## O-doped Ir Σ5 (310)[001] symmetric tilt grain boundary (fcc), one solute atom per 0.94 nm²
RPBE results
remark: only its sign in r2SCAN was checked against measurements
Rice-Wang change in the work of separation per solute atom (negative if embrittling) (solute left where the cleavage finds it): -2.89 eV

## reaction C2H2* → 2 CH* on Al-terminated θ-CuAl2(001) precovered with 5.5 N per nm², 1.46 nm² cell
rev-vdW-DF2 results
remark: this method missed its lab check on clean surfaces' barriers; the surface itself rearranges; the layer rearranges into a higher form than its reference, and a lower one may exist; an adsorbed state may be short-lived; the barrier may be too high, as the path starts above the reactants' lowest state
activation barrier from the adsorbed reactant: 1.05 eV

## 2H-AlN, B–Mg defect pair (BAl–MgAl), charge 0, spin 1/2, about Cs symmetry, nucleus: Al with 4 N at 1.87 to 1.90 Å, 1.9 Å from the atom with the most spin
DFT-HSE06 results
quadrupole coupling eQVzz/h of ²⁷Al: 4.79 MHz
field-gradient asymmetry η: 0.13
net spin on the atom (in its Voronoi cell): 0.003 electrons
net s spin on the atom (in its PAW sphere): -0.003 electrons
net p spin on the atom (in its PAW sphere): -0.004 electrons
net d spin on the atom (in its PAW sphere): 0.004 electrons

## gaseous TaCl4(OSiMe3), name: tetrachloro(trimethylsiloxo)tantalum
binary-encounter-Bethe (BEB) theory on G0W0 levels//ωB97X-D3(BJ) results
remark: not checked against measurements
total electron-impact ionization cross section at 12 eV: 0.504 Å²
total electron-impact ionization cross section at 15 eV: 3.99 Å²
total electron-impact ionization cross section at 20 eV: 11.9 Å²
total electron-impact ionization cross section at 30 eV: 22.4 Å²
total electron-impact ionization cross section at 50 eV: 30.5 Å²
total electron-impact ionization cross section at 70 eV: 32.0 Å²

## Si-Si bond-breaking attack of HF2⁻(aq) on the Si(SiH3)(OH)2-SiH3 cluster model of silicon, 6 further explicit waters, etchant at 1 mol/L, associative path
PBE0-D3(BJ)/SMD//B3LYP-D4 results
remark: this method missed its lab check
Gibbs energy of the reactant complex relative to the separated reactants (25 °C): 8.6 kJ/mol
Gibbs energy of the first transition state relative to the separated reactants (Si-F forms, 25 °C): 45.7 kJ/mol
Gibbs energy of the first intermediate relative to the separated reactants (adduct, 25 °C): 35.8 kJ/mol
Gibbs energy of the second transition state relative to the separated reactants (Si-Si breaks, 25 °C): 56.5 kJ/mol
Gibbs energy of the second intermediate relative to the separated reactants (with the bond broken and a new group on the center, 25 °C): 34.2 kJ/mol
Gibbs energy of the third transition state relative to the separated reactants (H transfer, 25 °C): 32.7 kJ/mol

## hydroxylated monoclinic HfO2(-111) surface (2.3 terminal OH/nm², 2.3 bridging OH/nm²), surface O atom (bonded to H and Hf, and to Ta of the adsorbate; donating an H bond to O; 0.3 Å above the adsorbate-free surface's top heavy atom) beside intact adsorbed TaF5, coverage 0.76 per nm²
r²SCAN ΔSCF on r²SCAN+rVV10 geometries results
remark: its lab check passed, but had no case like this; partly dissociated, with a bond stretched by over 18%; a bond of the surface opens
core-level O 1s binding energy (from the vacuum level of the adsorbate-free surface, calibrated to one measured line): 536.64 eV
core-level O 1s binding-energy shift (relative to the substrate's own line): 1.44 eV
initial-state part of the O 1s shift (relative to the substrate's own line): 0.52 eV
final-state (screening) part of the O 1s shift (relative to the substrate's own line): 0.92 eV

## reaction Mo(C6H6)2* → Mo(cyclo[CCHCHCHCHCH])(C6H6)* + H* on Si-terminated tetragonal MoSi2(112) precovered with 4.8 H per nm², 1.65 nm² cell
rev-vdW-DF2 results
remark: the surface itself rearranges
C-H distance in the transition state (breaking bond): 1.45 Å
magnitude of the transition state's imaginary frequency (rigid slab): 1134 cm-1
net Bader charge on the adsorbate in the transition state: -0.16 e
zero-point correction to the forward barrier: -0.18 eV

## Ga-Zn-O in the amorphous phase (Ga:Zn at. ratio 1:1), Zn atom (bonded to 4 O; 3.59 Å from the defect) at an O vacancy holding one H (charge -1; as H on metal; the missing O was bonded to 2 Ga and 1 Zn; nearest metals Zn at 1.7 Å, Ga at 1.7 Å, Ga at 2.1 Å, Zn at 3.4 Å and Ga at 3.5 Å)
DFT-r2SCAN results
remark: such values missed their lab check; a learned potential made the glass; metals trap two of the electrons
quadrupole coupling C_Q of ⁶⁷Zn: 33.5 MHz
field-gradient asymmetry η: 0.76